DFT results

Calculations on LiNiSi₂O₆ [C2/c, monoclinic] (element: Li) with r2SCAN+U yield an E_hull after complete Li extraction of 233 meV per atom.